First-principles data

| Formula | Symmetry | Method | Ba RMS displacement per axis at 298 K [Å] | La RMS displacement per axis at 298 K [Å] | Ru RMS displacement per axis at 298 K [Å] | O RMS displacement per axis at 298 K [Å] |
|---|---|---|---|---|---|---|
| BaLa2RuO7 | P2_1/c | r2SCAN meta-GGA | 0.090 | 0.075 | 0.065 | 0.096 |